First-principles data

crystal, symmetry, system, functional, remark, result, experimental value
YSc, "P6̄m2, No. 187", "(112̄0) face, 13.8 Å film", GGA-PBEsol, -, avg. NN distance r_NN 3.253 Å; geometric slab thickness excluding atomic radii 12.20 Å; minimum interatomic distance 3.177 Å, -
Fe₆SSe₅, "Pm, No. 6", "2D sheet, 1 layer", rev-vdW-DF2, doubtful, cleaving energy 0.38 J/m2, -
Zn₂Al₃, "C2/m, No. 12", "mercury replacing zinc, 1 in 14", GGA-PBEsol, -, cell parameter a 4.835 Å; b-axis length 14.28 Å; c 2.790 Å; mean dopant–neighbour distance over the 12 closest atoms 2.881 Å; relative change in mean atomic volume 1.527 %, -
CsLiBrCl, P4/nmm, -, PET-OMat-S (machine-learned potential), -, ΔH_f -1.91 eV per atom, -
NaBi, "P4/mmm, No. 123", "(110) face, 4.8 Å film", r²SCAN+D4, doubtful, vacuum work function 2.85 eV, -
TiSi, "Cmmm, No. 65", "(010) face, 16.4 Å film", GGA-PBE, -, vacuum work function 3.58 eV, -
TiSi2-type TiGe₂, -, "(100) face, 4.9 Å film", r²SCAN+D3(BJ)-ATM, -, γ_surf 1.16 J/m2, -
MgSiO₃, "R32, No. 155", -, revPBE+D3, -, ΔH_f -2.63 eV per atom, "MgSiO3 (phase not stated): formation enthalpy = -370.2 kcal/mol, or -3.211 eV/atom (298 K)"
CsKNiF₆, "F4̄3m, No. 216", "neutral vacancy on the fluorine sublattice, 36-atom cell", GGA-PBEsol, -, mean outward relaxation of the nearest neighbours around the defect -0.027 Å; maximum atomic displacement in the host lattice 0.984 Å, -
Ag₂In, "R3m, No. 160", "(112̄0) face, 6.1 Å film", LDA, -, vacuum work function 4.40 eV, -
MoO₃-II, "P2₁/m, No. 11", "2D sheet, 1 layer", LDA, -, E_vac − E_VBM 8.42 eV, MoO3 (Pnma): ionisation energy = 9.5 eV
Ga₃TeSeS, -, 2D sheet, MACE-MPA-0 (machine-learned potential), -, ΔH_f -0.54 eV per atom, -
Al₂BN₃, "Cmc2₁, No. 36", "(100) face, 13.4 Å film", PBEsol+D3(BJ), -, calculated direct band gap 2.987 eV, -
PdPt₃, "Pm3̄m, No. 221", -, SevenNet-0 (machine-learned potential), -, bulk elastic modulus 213 GPa, -
Cd₃Zn₂S₃TeSe, "P1, No. 1", -, Stillinger-Weber (force field), -, bulk elastic modulus 66 GPa, -
Ta₂WMoS₈, "Pmm2, No. 25", "neutral vacancy on the tantalum sublattice (site 2 of 2), 24-atom cell, from the pure elements", optB88-vdW, -, defect formation energy 6.47 eV, -